Simulation summary

Q: What does OFR2 give for LiNbSe3 [R-3, no. 148] (remark: doubtful: it includes the strain energy of another functional's geometry)?
A: The formation energy is -0.89 eV per atom.